First-principles data

r²SCAN run on V2C (P-3m1), Mg as a dilute alloying solute finished: heat of solution of Mg on V's site = 2.16 eV, heat of solution of Mg on V's site at saturation = 2.16 eV, change of volume by one atom of Mg on V's site = 4.0 Å³, binding energy of Mg on V's site with a vacancy = 1.09 eV